First-principles data

* orthorhombic ScPtSi<sub>2</sub> in Pnma, no spin: r2SCAN density ρ 7.25 g/cm3, cohesive energy per atom 5.66 eV/atom, N(E<sub>F</sub>) 0.374 per eV per atom
* Mn3FeCo4 in P4/mmm: r2SCAN density ρ 8.25 g/cm3, signed distance to the hull of all other phases (positive above) 48 meV atom⁻¹, cohesive energy per atom 4.31 eV/atom, N(E<sub>F</sub>) 0.64 per eV per atom